First-principles data

## trigonal Ba-Rh-Pd-In compound Ba6RhPdIn [P312]
r²SCAN results
electron occupation of the 5s subshell per indium atom: 1.8
occupied In 5s band center relative to the Fermi level: -5.07 eV
electron occupation of the 5p subshell per indium atom: 3.1
occupied In 5p band center relative to the Fermi level: -0.79 eV

## hexagonal ordered Sc2Ga0.5Al0.5N [P-6m2]
r²SCAN results
electron occupation of the 3d subshell per scandium atom: 1.6
occupied Sc 3d band center relative to the Fermi level: -2.40 eV
electron occupation of the 4s subshell per gallium atom: 1.3
occupied Ga 4s band center relative to the Fermi level: -5.67 eV
electron occupation of the 4p subshell per gallium atom: 2.3
occupied Ga 4p band center relative to the Fermi level: -1.91 eV